Computed values

Q: What does r2SCAN give for LiVRuSi (space group F-43m) (on the lattice of LiTaRuSi)?
A: The bulk modulus is 124 GPa.